Calculated properties

[DFT-LDA] InScNP [P3m1]: mh* (harmonic average over directions) = 0.319 m0, G_Hill = 31.49 GPa, isotropic Young's modulus in the Voigt–Reuss–Hill (VRH) scheme = 85.37 GPa, elastic stiffness c11 = 161.2 GPa, elastic stiffness c12 = 84.24 GPa
[GGA-PBEsol] PbCdSeTe [P3m1] (remark: doubtful: it includes the strain energy of another functional's geometry): formation energy = -0.30 eV atom⁻¹
[GFN1-xTB (tight binding)] WZrSe4 [P-6m2]: minimum optical phonon frequency ω_min at the Γ point (imaginary modes negative) = 16.95 cm^-1
[PET-MAD-S 1.6 (machine-learned potential)] YGa4AlN6 [P3m1]: volume per atom = 12.2 Å³/atom